First-principles data

Compound, Functional, Remark, "Adatom adsorption energy E_ads (gas-phase atom as zero, negative if bound) [eV]"
one copper adatom on a 1×1 commensurate palladium overlayer two atomic layers thick on Ru(0001), DFT-PBEsol, the same calculation in r2SCAN+rVV10 missed its lab check on metal adatoms; the added element's arrangement is assumed, -3.197